Calculated properties

r2SCAN+rVV10//rev-vdW-DF2 run on reaction RuCl4(g) → 1/2 [RuCl4]2(g) (remark: this method missed its lab check, putting depositions too far uphill) finished: thermodynamic driving force as ΔG of reaction at 300 °C, each gas at 1 bar = -0.14 eV, thermodynamic driving force as ΔG of reaction at 400 °C, each gas at 1 bar = -0.06 eV